Calculated properties

[rev-vdW-DF2 on r2SCAN+rVV10 geometries] low-k organosilicate glass (SiCOH) with a 1:1 CH3:Si ratio (Si22C22O33H66 supercell), reaction Si-CH3 + HBr → Si-Br + CH4 of one molecule with one Si-CH3 bond, attack at the Si of one SiO3C1 unit, 1.84 Å bond picked for low saddle-point energy, leaving C attached to 3 H and 1 Si at 111°, 111° and 112° to this bond (remark: not checked against measurements; the glass is a bond-switching model): energy of the molecule beside the bond before it reacts (relative to the free gas and the empty glass) = -0.50 eV
[PBEsol] Th diffusion along the coincidence interface of Ir(111) with Al-terminated α-Al2O3(0001), near-coincidence 3:1 cell, rotated through 30°, Al2O3 layer under -1.1% and -1.1% in-plane strain (remark: the same calculation in r2SCAN missed its lab check; an idealized interface; the cell's two interfaces act on each other across the thin layer): activation energy including any defect formation (along [-101]) = 3.18 eV, activation energy including any defect formation (along [1-21]) = 3.18 eV, activation energy in the easiest direction minus the bulk's = -0.20 eV, activation energy in the easiest direction minus the bulk's, plus the segregation energy = -3.18 eV
[ωB97M-V/SMD//B3LYP-D4] the aqueous cleavage of the Si-Si bond of Si(SiH3)2F-SiH3 (a cluster model of silicon) by HF2⁻ with NH4⁺, 3 further explicit waters, etchant at 1 mol/L, its parts already together, associative path (remark: this method missed its lab check): gas-phase electronic part of the Gibbs energy barrier at 25 °C = 42.8 kJ/mol, continuum solvation part of the Gibbs energy barrier at 25 °C = -8.4 kJ/mol, zero-point part of the Gibbs energy barrier at 25 °C = -3.1 kJ/mol, thermal enthalpy part of the Gibbs energy barrier at 25 °C = -0.4 kJ/mol, entropic (-TΔS) part of the Gibbs energy barrier at 25 °C = 55.4 kJ/mol
[LAK on r2SCAN geometries] Ga-Zn-O in the amorphous phase (Ga:Zn at. ratio 2:1), O atom (bonded to 3 Ga at 1.84 to 1.95 Å) (the higher in coupling of 2 such), non-defective cell, melt-quench realization 4 (remark: such values missed their lab check; a learned potential made the glass): quadrupole coupling C_Q of ¹⁷O = 5.77 MHz